{"formula": "wurtzite GaN", "sg": "P63mc", "case": "ruthenium atom occupying a gallium lattice site (Ru_Ga), charge +2, spin 1/2, about Cs symmetry, nucleus: Ru with 4 N at 1.88 to 1.93 Å, part of the defect and with the most spin", "xc": "HSE06", "remark": "not checked against measurements", "quadrupole coupling eQVzz/h of ¹⁰¹Ru [MHz]": 174, "field-gradient asymmetry η": 0.05}